Calculated properties

the reaction SiHOCH3* → CH3O* + SiH* on Si-terminated NbSi2(10-12) / harmonic transition-state theory on RPBE//rev-vdW-DF2 (remark: the surface itself rearranges) / log10 of the forward rate constant in s⁻¹ (200 °C): 9.3 / log10 of the forward rate constant in s⁻¹ (300 °C): 9.9 / log10 of the forward rate constant in s⁻¹ (400 °C): 10.2